Simulation summary

Compound, Symmetry, Functional, Mixing energy relative to FeAsTe and FeAsSe in the P21/c structure [meV atom⁻¹]
triclinic As₄Fe₄SeTe₃, "P1, No. 1", r2SCAN, 15.45
triclinic As₄Fe₄Se₃Te, "P1, No. 1", PBEsol, 18.02
triclinic As₂Fe₂SeTe, "P1̄, No. 2", r2SCAN, 18.82